First-principles data

## Pd13Te2 in P-1
PBEsol+DMFT at 600 K with a fixed double counting, paramagnetic results
PM-state E_gap (DMFT): 0.0 eV
DMFT mass enhancement: 1.10
coefficient of the T-linear electronic heat capacity per formula unit in DMFT: 21.2 mJ/(mol K²)
largest equal-time local moment along one axis in DMFT: 0.69 μ_B
largest screened local moment along one axis from paramagnetic DMFT: 0.00 μ_B

## Y4Fe3CoB4 in P-42m, double counting: fixed, bands: pbesol, kelvin: 600
PBEsol+DMFT at 600 K with a fixed double counting, paramagnetic results
PM-state E_gap (DMFT): 0.0 eV
DMFT mass enhancement: 1.22
coefficient of the T-linear electronic heat capacity per formula unit in DMFT: 35.2 mJ/(mol K²)
largest screened local moment along one axis from paramagnetic DMFT: 0.32 μ_B
largest equal-time local moment along one axis in DMFT: 1.72 μ_B

## La12CoNiSb10Te2 in Pmm2, double counting: fixed, bands: r2scan, kelvin: 600
r2SCAN+DMFT at 600 K with a fixed double counting, paramagnetic results
PM-state E_gap (DMFT): 0.0 eV
largest screened local moment along one axis from paramagnetic DMFT: 1.17 μ_B
largest equal-time local moment along one axis in DMFT: 1.60 μ_B

## monoclinic FePd in #11, double counting: fixed, bands: pbesol, kelvin: 600
PBEsol+DMFT at 600 K with a fixed double counting, paramagnetic results
PM-state E_gap (DMFT): 0.0 eV
largest screened local moment along one axis from paramagnetic DMFT: 2.82 μ_B
largest equal-time local moment along one axis in DMFT: 2.96 μ_B